1. reaction Rh(CH2CHCHCH2)(Cp)* + H* → Rh(CH2CHCHCH2)* + CpH* on Rh(111) precovered with 12.7 H per nm², lateral cell area: 1.57 nm²: optB88-vdW//rev-vdW-DF2 (remark: the same calculation in rev-vdW-DF2 missed its lab check on clean surfaces' barriers; the clean surface's value is doubtful; the barrier may be too low, as DFT didn't follow the whole path; the clean surface's cell may differ in width) transition-state destabilization relative to the clean surface, both energies referenced to the gas (positive = less stable) 0.23 eV
2. the reaction IrCp(CO)2* → IrCp(CO)* + CO* on Ir(111) precovered with 5.0 O per nm², 1.61 nm² cell: rev-vdW-DF2 (remark: this method missed its lab check on clean surfaces' barriers; it binds differently on the clean surface) transition-state destabilization relative to the clean surface, both energies referenced to the gas (positive = less stable) 0.92 eV
3. reaction Si2H6* → 2 SiH3* on Si-terminated IrSi(011) (axes b < a < c) precovered with 5.1 F per nm², lateral cell area: 1.57 nm²: RPBE//rev-vdW-DF2 (remark: only an estimate, as no saddle converged; the clean surface's value is doubtful; further bonds break past the saddle) transition-state destabilization relative to the clean surface, both energies referenced to the gas (positive = less stable) -0.27 eV
4. the reaction (CH3)2NNH2* → N(CH3)2* + NH2* on Ru(0001) precovered with 3.1 Me-amd per nm², 1.59 nm² cell, Me-amd: N,N'-dimethylacetamidinate: rev-vdW-DF2 (remark: this method missed its lab check on clean surfaces' barriers; the barrier may be too high, as the path starts above the reactants' lowest state; the clean surface's cell may differ in width) transition-state destabilization relative to the clean surface, both energies referenced to the gas (positive = less stable) 2.12 eV
5. HCOOH* → HCO* + OH* on C6H6/Mo(321) (C6H6 precoverage = 1.2 nm⁻²), lateral cell area: 1.67 nm²: rev-vdW-DF2 (remark: this method missed its lab check on clean surfaces' barriers; the clean surface's cell may differ in width) transition-state destabilization relative to the clean surface, both energies referenced to the gas (positive = less stable) -0.06 eV
6. Mo(CO)6* → Mo(CO)5* + CO* on tetragonal MoSi2(112) (Si-terminated) with 6.1 Cl/nm² preadsorbed, lateral cell area: 1.65 nm²: rev-vdW-DF2 (remark: this method missed its lab check on clean surfaces' barriers; the surface itself rearranges; the search may have missed a lower arrangement of the layer; may include a further rebuilding of the surface; it binds differently on the clean surface) transition-state destabilization relative to the clean surface, both energies referenced to the gas (positive = less stable) 0.93 eV
7. decomposition of Co(CH2CHCH2)(CO)3* to Co(CH2CHCH2)(CO)2* + CO* on N(CH3)2-covered Co/Si-terminated CoSi(100) at 2.6 N(CH3)2/nm², lateral cell area: 1.56 nm²: RPBE//rev-vdW-DF2 (remark: the clean surface's value is doubtful) transition-state destabilization relative to the clean surface, both energies referenced to the gas (positive = less stable) 0.85 eV
8. the reaction Ru(Me-amd)2(CO)2* → Ru(Me-amd)2(CO)* + CO* on Al-terminated RuAl(100) precovered with 1.9 CH3CH(CH2)CH3 per nm², 1.61 nm² cell, Me-amd: N,N'-dimethylacetamidinate: optB88-vdW//rev-vdW-DF2 (remark: the same calculation in rev-vdW-DF2 missed its lab check on clean surfaces' barriers; the saddle has no imaginary mode on a rigid slab; DFT didn't follow the whole path; it binds differently on the clean surface) transition-state destabilization relative to the clean surface, both energies referenced to the gas (positive = less stable) -0.95 eV